Simulation summary

crystal & space group & system & theory & remark & result \\
\hline
NiBi2F8 & C2/m & sheet, 1 layer & HSE06 & not the ground state & largest local magnetic moment (spin contribution) 1.794 Bohr magnetons \\
tetragonal Ag1 Au1 Co4 Zr6 & I4/mmm & - & GGA-PBEsol & - & ΔH$_f$ -0.3 eV atom⁻¹ \\